DFT results

amorphous InGaZnO4, O atom (bonded to 1 In and 2 Ga; 2.62 Å from the defect) at interstitial H (charge +1; as a hydroxyl; nearest metals In at 2.4 Å, In at 2.6 Å, Ga at 2.9 Å, In at 3.0 Å and Ga at 3.1 Å); LAK on r²SCAN geometries (remark: such values missed their lab check; a learned potential made the glass; the sign means little, as η is near 1); ¹⁷O quadrupolar coupling constant C_Q -4.14 MHz